Relaxed structures from a DFT study of interstitial O at the Lomer edge dislocation in Ge (Fd-3m)

They can include metastable forms and reference structures, such as a clean host or a free molecule. Learned potentials proposed many of the starting structures, and made any amorphous part.

The defect in the dipole's cell (Ge560O), relaxed in r2SCAN:
561
Lattice="19.962 -20.1924 -2.0262 19.9653 20.1924 1.9898 0 0 16.0607" pbc="T T T"
Ge 20.048 -18.035 -0.018
Ge 22.152 -16.593 -0.024
Ge 18.179 -16.538 -0.01
Ge 20.488 -12.27 -0.02
Ge 24.498 -12.275 -0.031
Ge 16.586 -12.209 -0.011
Ge 12.658 -12.084 -0.006
Ge 26.567 -10.854 -0.038
Ge 10.644 -10.761 -0.006
Ge 14.662 -10.762 -0.01
Ge 18.559 -10.792 -0.015
Ge 22.498 -10.821 -0.026
Ge 8.648 -6.773 -0.006
Ge 12.643 -6.771 -0.01
Ge 16.519 -6.608 -0.013
Ge 20.394 -6.491 -0.02
Ge 24.428 -6.453 -0.027
Ge 28.558 -6.305 -0.049
Ge 32.666 -6.305 -0.039
Ge 10.644 -5.475 -0.009
Ge 6.784 -5.265 -0.007
Ge 14.507 -5.265 -0.011
Ge 18.355 -5.057 -0.017
Ge 22.335 -5.033 -0.021
Ge 26.399 -4.955 -0.025
Ge 34.822 -4.955 -0.03
Ge 30.612 -4.774 0.008
Ge 9.399 -1.312 -0.01
Ge 11.891 -1.312 -0.01
Ge 5.637 -0.823 -0.005
Ge 15.651 -0.822 -0.016
Ge 1.608 -0.746 -0.002
Ge 19.681 -0.746 -0.017
Ge 23.716 -0.69 -0.017
Ge 37.499 -0.689 -0.033
Ge 33.448 -0.497 0.023
Ge 27.739 -0.463 0.067
Ge 19.683 -19.444 1.989
Ge 22.331 -15.16 1.984
Ge 18.358 -15.125 1.997
Ge 20.396 -13.695 1.989
Ge 24.422 -13.743 1.976
Ge 16.518 -13.578 1.998
Ge 10.645 -9.425 2.002
Ge 14.662 -9.423 1.997
Ge 18.559 -9.397 1.993
Ge 22.499 -9.369 1.983
Ge 26.568 -9.349 1.968
Ge 30.609 -9.34 1.963
Ge 8.632 -8.102 2.002
Ge 12.657 -8.101 1.998
Ge 16.587 -7.978 1.995
Ge 20.488 -7.919 1.989
Ge 24.5 -7.921 1.979
Ge 28.582 -7.832 1.953
Ge 10.645 -4.175 1.998
Ge 6.871 -3.904 2
Ge 14.42 -3.904 1.997
Ge 18.171 -3.64 1.99
Ge 22.152 -3.6 1.987
Ge 26.262 -3.491 1.983
Ge 34.955 -3.491 1.978
Ge 30.61 -3.224 1.99
Ge 8.873 -2.599 1.998
Ge 12.417 -2.601 1.997
Ge 5.193 -2.22 2.002
Ge 16.097 -2.219 1.992
Ge 20.046 -2.154 1.99
Ge 24.064 -2.108 1.989
Ge 37.152 -2.108 1.973
Ge 28.218 -1.95 2.008
Ge 32.993 -1.956 1.992
Ge 8.275 1.969 1.998
Ge 13.016 1.969 1.992
Ge 4.105 2.111 2.003
Ge 17.185 2.112 1.99
Ge 21.204 2.158 1.99
Ge 36.076 2.242 1.995
Ge 25.131 2.253 2.02
Ge 28.839 2.627 1.997
Ge 32.377 2.617 1.992
Ge 10.644 3.236 1.992
Ge 6.302 3.493 1.996
Ge 14.986 3.493 1.991
Ge 19.099 3.602 1.99
Ge 23.065 3.663 2.002
Ge 26.829 3.917 1.994
Ge 34.384 3.913 1.986
Ge 30.611 4.196 1.997
Ge 8.62 7.822 1.989
Ge 12.673 7.822 1.988
Ge 16.757 7.918 1.99
Ge 20.766 7.924 1.99
Ge 24.667 7.985 1.989
Ge 28.598 8.107 1.988
Ge 10.646 9.328 1.985
Ge 14.687 9.339 1.988
Ge 18.755 9.371 1.991
Ge 22.695 9.403 1.988
Ge 26.592 9.429 1.987
Ge 24.738 13.585 1.985
Ge 16.831 13.74 1.993
Ge 20.862 13.702 1.99
Ge 22.9 15.135 1.987
Ge 18.921 15.16 1.99
Ge 20.044 -18.037 3.997
Ge 22.148 -16.596 3.99
Ge 18.17 -16.547 4.001
Ge 20.488 -12.27 3.998
Ge 24.496 -12.278 3.982
Ge 16.586 -12.208 4.005
Ge 12.659 -12.08 4.012
Ge 26.565 -10.858 3.972
Ge 10.644 -10.759 4.011
Ge 14.663 -10.76 4.007
Ge 18.559 -10.791 4.001
Ge 22.498 -10.822 3.99
Ge 8.647 -6.772 4.01
Ge 12.642 -6.771 4.006
Ge 16.518 -6.608 4.003
Ge 20.393 -6.492 3.996
Ge 24.426 -6.454 3.988
Ge 28.555 -6.31 3.96
Ge 32.662 -6.31 3.966
Ge 10.644 -5.475 4.006
Ge 6.784 -5.264 4.008
Ge 14.507 -5.265 4.004
Ge 18.354 -5.057 3.999
Ge 22.334 -5.034 3.994
Ge 26.397 -4.957 3.984
Ge 34.819 -4.958 3.979
Ge 30.607 -4.774 3.957
Ge 9.399 -1.312 4.005
Ge 11.891 -1.313 4.005
Ge 5.636 -0.823 4.01
Ge 15.653 -0.822 3.999
Ge 1.605 -0.747 4.012
Ge 19.685 -0.746 3.998
Ge 23.724 -0.691 3.998
Ge 37.494 -0.69 3.981
Ge 27.822 -0.541 4.015
Ge 33.394 -0.542 3.998
Ge 7.865 0.553 4.006
Ge 13.425 0.554 3.999
Ge 3.76 0.692 4.01
Ge 17.528 0.694 3.997
Ge 21.568 0.75 3.997
Ge 25.592 0.834 4.009
Ge 35.623 0.832 3.991
Ge 29.361 1.322 3.996
Ge 31.854 1.32 3.995
Ge 10.646 4.771 3.999
Ge 6.434 4.954 4.003
Ge 14.857 4.954 3.998
Ge 18.922 5.034 3.998
Ge 22.893 5.071 4.008
Ge 26.747 5.276 4
Ge 34.471 5.273 3.993
Ge 30.611 5.49 4.005
Ge 8.592 6.302 3.997
Ge 12.697 6.302 3.995
Ge 16.83 6.449 3.997
Ge 20.856 6.501 4.002
Ge 24.734 6.617 3.998
Ge 28.611 6.782 3.999
Ge 32.609 6.784 3.995
Ge 14.688 10.844 3.994
Ge 18.757 10.823 3.999
Ge 22.696 10.797 3.996
Ge 26.593 10.769 3.994
Ge 24.668 12.215 3.994
Ge 16.754 12.271 3.998
Ge 20.766 12.275 3.997
Ge 12.673 12.359 3.988
Ge 19.103 16.594 3.999
Ge 23.085 16.552 3.995
Ge 21.208 18.038 3.995
Ge 30.608 -3.239 5.931
Ge 19.681 -19.445 6.005
Ge 22.327 -15.164 5.997
Ge 18.353 -15.131 6.009
Ge 20.392 -13.698 6.003
Ge 24.416 -13.75 5.987
Ge 16.516 -13.58 6.012
Ge 10.645 -9.424 6.018
Ge 14.663 -9.421 6.014
Ge 18.559 -9.397 6.009
Ge 22.498 -9.37 5.998
Ge 26.563 -9.357 5.977
Ge 30.608 -9.345 5.974
Ge 8.631 -8.101 6.018
Ge 12.657 -8.101 6.014
Ge 16.587 -7.977 6.011
Ge 20.487 -7.919 6.004
Ge 24.499 -7.923 5.993
Ge 28.577 -7.843 5.96
Ge 10.645 -4.174 6.014
Ge 6.871 -3.904 6.016
Ge 14.421 -3.904 6.012
Ge 18.172 -3.64 6.006
Ge 22.155 -3.6 6.002
Ge 26.268 -3.495 5.994
Ge 34.951 -3.495 5.987
Ge 8.873 -2.599 6.013
Ge 12.417 -2.601 6.013
Ge 5.192 -2.22 6.017
Ge 16.098 -2.219 6.007
Ge 20.049 -2.154 6.005
Ge 24.069 -2.111 6.003
Ge 37.148 -2.11 5.987
Ge 28.235 -1.967 6.009
Ge 32.981 -1.969 5.994
Ge 8.274 1.968 6.013
Ge 13.017 1.968 6.006
Ge 4.104 2.11 6.017
Ge 17.188 2.111 6.005
Ge 21.208 2.156 6.005
Ge 25.155 2.225 6.017
Ge 36.062 2.226 5.998
Ge 28.836 2.606 6.006
Ge 32.381 2.603 6.004
Ge 10.644 3.234 6.006
Ge 6.301 3.491 6.01
Ge 14.988 3.492 6.006
Ge 19.103 3.6 6.005
Ge 23.081 3.646 6.011
Ge 26.833 3.91 6.005
Ge 34.382 3.909 5.999
Ge 30.609 4.179 6.006
Ge 8.619 7.82 6.002
Ge 12.673 7.82 6.001
Ge 16.758 7.915 6.003
Ge 20.765 7.925 6.008
Ge 24.667 7.986 6.005
Ge 28.597 8.111 6.005
Ge 10.645 9.327 5.996
Ge 14.687 9.335 5.999
Ge 18.754 9.372 6.007
Ge 22.694 9.404 6.004
Ge 26.592 9.431 6.004
Ge 24.737 13.585 6.001
Ge 16.831 13.738 6.006
Ge 20.861 13.702 6.005
Ge 22.9 15.135 6.003
Ge 18.92 15.159 6.005
Ge 30.611 -4.809 7.869
Ge 20.044 -18.037 8.012
Ge 22.149 -16.594 8.007
Ge 18.168 -16.55 8.015
Ge 20.487 -12.27 8.012
Ge 24.488 -12.287 7.991
Ge 16.585 -12.21 8.02
Ge 12.657 -12.084 8.024
Ge 26.554 -10.875 7.976
Ge 10.644 -10.761 8.025
Ge 14.661 -10.763 8.021
Ge 18.557 -10.792 8.016
Ge 22.497 -10.821 8.006
Ge 8.647 -6.772 8.025
Ge 12.643 -6.77 8.021
Ge 16.519 -6.607 8.019
Ge 20.394 -6.491 8.011
Ge 24.427 -6.456 8.001
Ge 28.551 -6.33 7.961
Ge 32.668 -6.327 7.965
Ge 10.644 -5.474 8.022
Ge 6.783 -5.264 8.024
Ge 14.507 -5.264 8.02
Ge 18.356 -5.056 8.014
Ge 22.336 -5.035 8.01
Ge 26.401 -4.963 7.996
Ge 34.818 -4.962 7.989
Ge 9.4 -1.312 8.021
Ge 11.892 -1.312 8.02
Ge 5.636 -0.823 8.025
Ge 15.654 -0.822 8.014
Ge 1.603 -0.747 8.028
Ge 19.688 -0.747 8.014
Ge 23.73 -0.695 8.013
Ge 37.491 -0.693 7.995
Ge 27.835 -0.56 8.03
Ge 33.387 -0.556 8.009
Ge 7.864 0.553 8.021
Ge 13.425 0.554 8.015
Ge 3.759 0.692 8.026
Ge 17.531 0.694 8.012
Ge 21.572 0.747 8.012
Ge 25.605 0.822 8.02
Ge 35.615 0.824 8.002
Ge 29.362 1.313 8.011
Ge 31.855 1.313 8.01
Ge 10.646 4.769 8.012
Ge 6.433 4.952 8.017
Ge 14.858 4.953 8.012
Ge 18.924 5.033 8.012
Ge 22.9 5.062 8.017
Ge 26.747 5.271 8.012
Ge 34.47 5.27 8.006
Ge 30.61 5.481 8.011
Ge 8.592 6.299 8.009
Ge 12.698 6.3 8.008
Ge 16.832 6.447 8.01
Ge 20.86 6.496 8.015
Ge 24.736 6.614 8.011
Ge 28.612 6.777 8.011
Ge 32.607 6.779 8.006
Ge 14.691 10.838 8.003
Ge 18.757 10.823 8.014
Ge 22.696 10.798 8.011
Ge 26.593 10.77 8.011
Ge 24.668 12.216 8.01
Ge 12.676 12.35 7.991
Ge 16.754 12.27 8.012
Ge 20.766 12.275 8.012
Ge 19.101 16.593 8.013
Ge 23.084 16.552 8.01
Ge 21.206 18.038 8.01
Ge 30.624 -3.281 9.823
Ge 28.552 -7.893 9.945
Ge 19.679 -19.445 10.02
Ge 22.331 -15.16 10.014
Ge 18.354 -15.131 10.022
Ge 20.392 -13.698 10.018
Ge 24.421 -13.743 10.007
Ge 16.515 -13.582 10.028
Ge 10.645 -9.425 10.032
Ge 14.662 -9.423 10.027
Ge 18.559 -9.397 10.024
Ge 22.499 -9.366 10.014
Ge 26.545 -9.382 9.975
Ge 30.607 -9.357 9.982
Ge 8.631 -8.102 10.032
Ge 12.657 -8.101 10.029
Ge 16.586 -7.978 10.026
Ge 20.487 -7.918 10.02
Ge 24.502 -7.918 10.012
Ge 10.645 -4.174 10.029
Ge 6.871 -3.903 10.031
Ge 14.421 -3.903 10.028
Ge 18.174 -3.64 10.021
Ge 22.158 -3.601 10.018
Ge 26.275 -3.502 10.007
Ge 34.953 -3.501 10
Ge 8.873 -2.599 10.029
Ge 12.418 -2.6 10.028
Ge 5.192 -2.22 10.033
Ge 16.099 -2.219 10.023
Ge 20.051 -2.155 10.021
Ge 24.076 -2.114 10.019
Ge 37.147 -2.112 10.002
Ge 28.255 -1.993 10.025
Ge 32.977 -1.988 10.005
Ge 8.274 1.969 10.028
Ge 13.017 1.969 10.022
Ge 4.103 2.11 10.033
Ge 17.188 2.111 10.02
Ge 21.21 2.156 10.02
Ge 25.159 2.22 10.027
Ge 36.059 2.222 10.01
Ge 28.837 2.605 10.017
Ge 32.381 2.603 10.017
Ge 10.644 3.236 10.022
Ge 6.301 3.492 10.026
Ge 14.988 3.493 10.021
Ge 19.103 3.6 10.021
Ge 23.084 3.643 10.024
Ge 26.834 3.908 10.019
Ge 34.383 3.908 10.013
Ge 30.61 4.179 10.017
Ge 8.617 7.816 10.015
Ge 12.674 7.817 10.013
Ge 16.759 7.913 10.016
Ge 20.766 7.924 10.021
Ge 24.668 7.984 10.019
Ge 28.597 8.107 10.018
Ge 10.646 9.319 10.005
Ge 14.69 9.331 10.009
Ge 18.754 9.373 10.022
Ge 22.695 9.403 10.019
Ge 26.592 9.429 10.018
Ge 24.737 13.586 10.016
Ge 16.83 13.738 10.02
Ge 20.861 13.702 10.02
Ge 22.899 15.136 10.018
Ge 18.919 15.159 10.02
Ge 30.581 -4.971 11.648
Ge 28.523 -6.406 11.934
Ge 20.045 -18.036 12.027
Ge 22.15 -16.593 12.022
Ge 18.17 -16.547 12.028
Ge 20.488 -12.27 12.026
Ge 24.497 -12.276 12.015
Ge 16.586 -12.21 12.034
Ge 12.658 -12.084 12.038
Ge 26.566 -10.855 12.007
Ge 10.644 -10.762 12.039
Ge 14.661 -10.763 12.035
Ge 18.558 -10.792 12.031
Ge 22.498 -10.821 12.02
Ge 8.648 -6.772 12.04
Ge 12.643 -6.771 12.036
Ge 16.52 -6.607 12.033
Ge 20.397 -6.49 12.027
Ge 24.44 -6.443 12.023
Ge 32.688 -6.357 11.982
Ge 10.644 -5.475 12.037
Ge 6.784 -5.265 12.039
Ge 14.508 -5.265 12.035
Ge 18.357 -5.057 12.029
Ge 22.34 -5.034 12.026
Ge 26.424 -4.955 12.017
Ge 34.813 -4.951 12.015
Ge 9.4 -1.311 12.036
Ge 11.892 -1.312 12.036
Ge 5.635 -0.823 12.04
Ge 15.655 -0.822 12.029
Ge 1.602 -0.747 12.043
Ge 19.689 -0.747 12.029
Ge 23.734 -0.695 12.028
Ge 37.487 -0.693 12.01
Ge 27.847 -0.56 12.046
Ge 33.374 -0.56 12.029
Ge 7.864 0.554 12.037
Ge 13.425 0.554 12.03
Ge 3.759 0.693 12.041
Ge 17.531 0.694 12.028
Ge 21.574 0.748 12.027
Ge 25.61 0.821 12.034
Ge 35.609 0.821 12.015
Ge 29.363 1.32 12.027
Ge 31.854 1.318 12.025
Ge 10.645 4.771 12.029
Ge 6.433 4.954 12.033
Ge 14.857 4.955 12.028
Ge 18.921 5.035 12.027
Ge 22.898 5.063 12.028
Ge 26.748 5.269 12.027
Ge 34.469 5.267 12.022
Ge 30.61 5.479 12.025
Ge 8.592 6.302 12.027
Ge 12.697 6.303 12.025
Ge 16.828 6.452 12.028
Ge 20.859 6.497 12.028
Ge 24.736 6.613 12.026
Ge 28.612 6.776 12.025
Ge 32.606 6.777 12.021
Ge 14.694 10.831 12.012
Ge 18.754 10.826 12.03
Ge 22.695 10.797 12.026
Ge 26.592 10.769 12.025
Ge 24.668 12.215 12.024
Ge 12.681 12.336 11.998
Ge 16.75 12.276 12.03
Ge 20.765 12.275 12.027
Ge 19.101 16.593 12.029
Ge 23.084 16.553 12.026
Ge 21.206 18.038 12.025
O 30.287 -3.603 12.755
Ge 19.687 -19.444 14.035
Ge 22.332 -15.159 14.029
Ge 18.354 -15.129 14.037
Ge 20.393 -13.698 14.033
Ge 24.422 -13.742 14.023
Ge 16.517 -13.579 14.042
Ge 10.645 -9.426 14.047
Ge 14.662 -9.423 14.042
Ge 18.56 -9.397 14.038
Ge 22.5 -9.368 14.028
Ge 26.569 -9.348 14.016
Ge 30.609 -9.346 14.01
Ge 8.631 -8.103 14.047
Ge 12.657 -8.102 14.043
Ge 16.587 -7.978 14.041
Ge 20.489 -7.919 14.034
Ge 24.503 -7.919 14.024
Ge 28.585 -7.838 14.001
Ge 10.645 -4.174 14.044
Ge 6.871 -3.904 14.046
Ge 14.421 -3.904 14.042
Ge 18.174 -3.639 14.036
Ge 22.159 -3.597 14.034
Ge 26.291 -3.482 14.04
Ge 34.94 -3.483 14.033
Ge 8.873 -2.599 14.043
Ge 12.418 -2.601 14.043
Ge 5.192 -2.22 14.048
Ge 16.099 -2.219 14.037
Ge 20.05 -2.154 14.037
Ge 24.078 -2.111 14.035
Ge 37.145 -2.109 14.019
Ge 8.274 1.969 14.043
Ge 13.016 1.969 14.037
Ge 4.104 2.111 14.048
Ge 17.186 2.112 14.035
Ge 21.207 2.157 14.034
Ge 25.152 2.23 14.037
Ge 36.062 2.226 14.022
Ge 28.836 2.606 14.037
Ge 32.379 2.6 14.037
Ge 10.644 3.237 14.038
Ge 6.302 3.493 14.042
Ge 14.987 3.494 14.036
Ge 19.101 3.602 14.035
Ge 23.079 3.648 14.036
Ge 26.833 3.911 14.036
Ge 34.38 3.908 14.031
Ge 30.609 4.179 14.034
Ge 8.619 7.821 14.034
Ge 12.672 7.821 14.032
Ge 16.754 7.92 14.035
Ge 20.766 7.924 14.035
Ge 24.667 7.984 14.033
Ge 28.597 8.107 14.032
Ge 10.645 9.326 14.027
Ge 14.683 9.342 14.033
Ge 18.754 9.372 14.036
Ge 22.694 9.403 14.033
Ge 26.592 9.429 14.032
Ge 24.737 13.585 14.031
Ge 16.827 13.746 14.042
Ge 20.861 13.703 14.036
Ge 22.9 15.135 14.033
Ge 18.92 15.16 14.037
Ge 33.019 -1.889 14.107
Ge 28.163 -1.84 14.16
Ge 30.568 -2.919 14.36
Ge 13.423 0.554 16.045
Ge 17.526 0.695 16.043
Ge 21.562 0.75 16.042
Ge 10.646 4.772 16.045
Ge 6.434 4.955 16.049
Ge 14.856 4.956 16.043
Ge 18.921 5.036 16.042
Ge 22.897 5.065 16.044
Ge 26.746 5.273 16.043
Ge 34.471 5.271 16.037
Ge 30.61 5.482 16.04
Ge 8.592 6.303 16.043
Ge 12.697 6.304 16.042
Ge 16.828 6.452 16.042
Ge 20.858 6.498 16.043
Ge 24.734 6.615 16.041
Ge 28.611 6.778 16.041
Ge 32.607 6.779 16.036
Ge 14.688 10.845 16.044
Ge 18.756 10.824 16.044
Ge 22.696 10.797 16.041
Ge 26.593 10.768 16.04
Ge 24.669 12.214 16.039
Ge 16.754 12.273 16.045
Ge 20.766 12.275 16.042
Ge 12.671 12.357 16.041
Ge 19.1 16.595 16.045
Ge 23.084 16.552 16.041
Ge 21.206 18.038 16.041
Ge 7.865 0.553 16.052
Ge 3.762 0.693 16.056
Ge 25.547 0.874 16.079
Ge 35.649 0.857 16.052
Ge 29.354 1.33 16.056
Ge 31.855 1.321 16.052
